When MgNi2PdN (P4/mmm) is calculated with r2SCAN, the average Bader charge of Mg is 1.66 e, the average Bader charge of Ni is 0.37 e, the average Bader charge of Pd is -0.91 e and the average Bader charge of N is -1.48 e.
We ran r²SCAN+rVV10 on Pb₂BrCl₃ (P3m1, no. 156) and found that its average Bader charge of Pb is 1.30 e, its average Bader charge of Br is -0.59 e and its average Bader charge of Cl is -0.67 e.
When MnCuSr₃O₆ (C2/c, no. 15) is calculated with r²SCAN+U, the average Bader charge of Sr is 1.59 e, the average Bader charge of Cu is 1.07 e, the average Bader charge of Mn is 1.95 e and the average Bader charge of O is -1.30 e.
We ran r2SCAN on AlGe (Imm2, no. 44) and found that its average Bader charge of Al is 1.74 e and its average Bader charge of Ge is -1.74 e.
We ran r2SCAN on MnCo5Pt6 (P2/m) and found that its average Bader charge of Mn is 0.99 e, its average Bader charge of Co is 0.57 e and its average Bader charge of Pt is -0.64 e.
We ran r²SCAN+rVV10 on HgTeI (C2/m, no. 12) and found that its average Bader charge of Hg is 0.29 e, its average Bader charge of Te is 0.04 e and its average Bader charge of I is -0.33 e.
When Ba₂O₃H₂ (C2/m, no. 12) is calculated with r2SCAN, the average Bader charge of Ba is 1.56 e, the average Bader charge of O is -1.42 e and the average Bader charge of H is 0.57 e.
When Zr₈C₄O (P4̄m2, no. 115) is calculated with r2SCAN, the average Bader charge of Zr is 1.33 e, the average Bader charge of C is -2.28 e and the average Bader charge of O is -1.50 e.
We ran r2SCAN on In₂Ba₅Sb (I4/mcm, no. 140) and found that its average Bader charge of Ba is 1.05 e, its average Bader charge of In is -1.58 e and its average Bader charge of Sb is -2.03 e.
We ran r2SCAN on ZrPd6Pt2 (P42/mnm) and found that its average Bader charge of Zr is 1.90 e, its average Bader charge of Pd is -0.14 e and its average Bader charge of Pt is -0.54 e.
We ran r2SCAN on Ga₃PtV₁₂ (Pmmm, no. 47) and found that its average Bader charge of V is 0.49 e, its average Bader charge of Pt is -2.31 e and its average Bader charge of Ga is -1.17 e.
When Ti5Cr7 (P-3m1) is calculated with r2SCAN, the average Bader charge of Ti is 1.08 e and the average Bader charge of Cr is -0.77 e.
We ran r2SCAN on Al₆AgPd₅ (P2/m, no. 10) and found that its average Bader charge of Pd is -1.85 e, its average Bader charge of Ag is -1.15 e and its average Bader charge of Al is 1.73 e.
When CeNi2Sn2 (P4/nmm) is calculated with r2SCAN, the average Bader charge of Ce is 1.52 e, the average Bader charge of Ni is -0.61 e and the average Bader charge of Sn is -0.15 e.
We ran r2SCAN on Ba6Sc2Ga4O15 (P2/c) and found that its average Bader charge of Ba is 1.57 e, its average Bader charge of Sc is 2.11 e, its average Bader charge of Ga is 1.85 e and its average Bader charge of O is -1.40 e.
We ran r2SCAN on Zn₃PuP₃ (Cmcm, no. 63) and found that its average Bader charge of Pu is 1.55 e, its average Bader charge of Zn is 0.65 e and its average Bader charge of P is -1.17 e.
We ran r²SCAN+U on Ni2HfSnO6 (R3) and found that its average Bader charge of Ni is 1.31 e, its average Bader charge of Hf is 2.73 e, its average Bader charge of Sn is 2.58 e and its average Bader charge of O is -1.32 e.
We ran r2SCAN on Hf₄SbAs₂P (P6̄m2, no. 187) and found that its average Bader charge of Hf is 1.65 e, its average Bader charge of Sb is -1.34 e, its average Bader charge of As is -1.80 e and its average Bader charge of P is -1.67 e.
When Cu₅RhMg₆ (Cmmm, no. 65) is calculated with r2SCAN, the average Bader charge of Mg is 1.56 e, the average Bader charge of Rh is -2.26 e and the average Bader charge of Cu is -1.42 e.
When CaZr3Rh4 (R-3m) is calculated with r2SCAN, the average Bader charge of Ca is 1.28 e, the average Bader charge of Zr is 1.61 e and the average Bader charge of Rh is -1.53 e.
When C₄H₆MnO₅ (Pna2₁, no. 33) is calculated with r²SCAN+U+rVV10, the average Bader charge of Mn is 1.60 e, the average Bader charge of H is 0.25 e, the average Bader charge of C is 0.84 e and the average Bader charge of O is -1.30 e.
When Sc4AuGeC (Cmcm) is calculated with r2SCAN, the average Bader charge of Sc is 1.61 e, the average Bader charge of Au is -2.16 e, the average Bader charge of Ge is -2.06 e and the average Bader charge of C is -2.21 e.
We ran r²SCAN+rVV10 on C₁₅H₁₀BrFO₂S (P1̄, no. 2) and found that its average Bader charge of C is 0.07 e, its average Bader charge of H is 0.08 e, its average Bader charge of O is -1.24 e, its average Bader charge of S is 1.41 e, its average Bader charge of Br is -0.07 e and its average Bader charge of F is -0.70 e.
We ran r²SCAN+rVV10 on ScMgRbTe₃ (P2₁/m, no. 11) and found that its average Bader charge of Rb is 0.80 e, its average Bader charge of Mg is 1.60 e, its average Bader charge of Sc is 1.71 e and its average Bader charge of Te is -1.37 e.
We ran r²SCAN+U on VZnCaF₆ (P3̄1c, no. 163) and found that its average Bader charge of Ca is 1.71 e, its average Bader charge of Zn is 1.51 e, its average Bader charge of V is 1.61 e and its average Bader charge of F is -0.81 e.
When MnAsS (Pmn21) is calculated with r2SCAN, the average Bader charge of Mn is 1.09 e, the average Bader charge of As is -0.20 e and the average Bader charge of S is -0.89 e.
We ran r2SCAN on Ru₂NdBa₃O₉ (P6₃/m, no. 176) and found that its average Bader charge of Ba is 1.61 e, its average Bader charge of Nd is 2.16 e, its average Bader charge of Ru is 1.94 e and its average Bader charge of O is -1.21 e.
When Sc4SiC2Bi (P-6m2) is calculated with r2SCAN, the average Bader charge of Sc is 1.66 e, the average Bader charge of Si is -1.30 e, the average Bader charge of C is -2.22 e and the average Bader charge of Bi is -0.89 e.
When InLa₂Sb (Cmcm, no. 63) is calculated with r²SCAN+rVV10, the average Bader charge of La is 1.48 e, the average Bader charge of In is -1.28 e and the average Bader charge of Sb is -1.68 e.
When RbNiPuBr6 (P-31c) is calculated with r²SCAN+U, the average Bader charge of Rb is 0.88 e, the average Bader charge of Ni is 1.06 e, the average Bader charge of Pu is 1.96 e and the average Bader charge of Br is -0.65 e.
When PdP₂O₇ (P2₁/c, no. 14) is calculated with r2SCAN, the average Bader charge of Pd is 1.70 e, the average Bader charge of P is 3.87 e and the average Bader charge of O is -1.35 e.
We ran r2SCAN on Sn₂Ti₆Si (P6̄2m, no. 189) and found that its average Bader charge of Ti is 1.01 e, its average Bader charge of Sn is -1.79 e and its average Bader charge of Si is -2.50 e.